DFT results

| Crystal | Space group | Method | G_Hill [GPa] | Modulus of elasticity (Hill average) [GPa] | c11 [GPa] | c12 [GPa] | c13 [GPa] |
|---|---|---|---|---|---|---|---|
| ScInW2O8 | P-3m1 | DFT-PBEsol | 17.40 | 45.15 | 90.14 | 44.24 | 18.50 |